First-principles data

Co (Fm-3m), adsorbed atomic H on the (111) surface, unreconstructed, with the B step (close-packed, with a triangular microfacet), on the vicinal (332) surface with terraces 11.3 Å wide, one H per 7.3 Å of step, with H at the step, in an hcp hollow, bonded to 2 Co of the terrace and 1 Co of the step's edge | PBEsol | local magnetic moment on H 0.0 μB